Calculated properties

| formula | space group | case | functional | remark | result |
|---|---|---|---|---|---|
| Mn₃Fe(101̄4) | R3̄m | - | r2SCAN | - | E_vac − EF 4.66 eV |
| MgHBO2 | C2 | - | r2SCAN+rVV10 | - | density ρ 1.52 g cm⁻³; energy above the lowest-energy combination of other phases 118 meV per atom; cohesion energy 5.29 eV atom⁻¹ |
| ScTaF₈ | P1̄ | - | r2SCAN+rVV10 | - | calculated band gap 5.87 eV |
| Au₄PCl | C2/m | - | r2SCAN+rVV10 | - | density ρ 10.72 g cm⁻³; energy above the lowest-energy combination of other phases 102 meV per atom; cohesion energy 3.47 eV atom⁻¹; electronic DOS g(EF) 0.17 per eV per atom |
| OsNbO4 | P21/c | - | r2SCAN | - | V/N 10.9 Å^3/atom |
| YGeF₇ | Pmmn | - | r2SCAN+rVV10 | - | total magnetic moment per atom 0.00 μ_B/atom |
| Fe₂Be₁₃B | R3̄m | - | r2SCAN | - | ΔEf -0.07 eV atom⁻¹ |
| VFe₂Ir | F4̄3m | - | r2SCAN | - | bulk modulus B 218 GPa |
| MoNiIrSi₂ | P2₁/m | - | r2SCAN | the magnetic order is undecided | total magnetic moment per atom 0.00 μ_B/atom |
| Cr₂Si₅O₁₂ | F222 | - | r2SCAN+U | - | density ρ 2.78 g cm⁻³; energy above the lowest-energy combination of other phases 82 meV per atom |
| CuV₂O₆ | P1̄ | - | a test of r2SCAN+U's magnetic order (no splitting calculated) | not an altermagnet | HSE06-calculated average altermagnetic (AM) splitting of opposite-spin bands 0.000 eV |
| Bi₄O₅S | Pbcn | - | r2SCAN+rVV10 | - | total magnetic moment per atom 0.00 μ_B/atom |
| BiNiO₂F | Cm | - | r2SCAN+rVV10 | - | elastic shear modulus 42 GPa; Young's modulus E 110 GPa |
| Zr₂VMo₅N₃ | P4/mmm | - | r2SCAN | - | calculated band gap 0.00 eV |
| Nb₄Si | P4/nbm | - | r2SCAN | - | V/N 17.1 Å^3/atom |
| BrF₅ | P1̄ | - | HSE06 | - | calculated lowest direct bandgap 5.54 eV |
| HfGeAs₂ | Pmmn | non-spin-polarized | r2SCAN+rVV10 | - | ΔEf -0.59 eV atom⁻¹ |
| KCN | P6₃mc | - | r2SCAN | - | elastic shear modulus 1 GPa; Young's modulus E 4 GPa |
| CuGa2RhS5 | P1 | - | r2SCAN | - | ΔEf -0.73 eV atom⁻¹ |
| SrMnO2 | Pmmn | - | r2SCAN | - | bulk modulus B 107 GPa |
| Y3HfN4 | Cmmm | - | r2SCAN | - | bulk modulus B 196 GPa |
| CsBi₅Co₆O₁₇ | C2 | - | r2SCAN+rVV10 | - | density ρ 6.65 g cm⁻³; energy above the lowest-energy combination of other phases 171 meV per atom; cohesion energy 4.40 eV atom⁻¹ |
| As₄Te₂S₄ | I4₁/amd | - | r2SCAN+rVV10 | - | total magnetic moment per atom 0.00 μ_B/atom |
| Li₂TaO₃ | Pmc2₁ | - | r2SCAN | - | ΔEf -2.65 eV atom⁻¹ |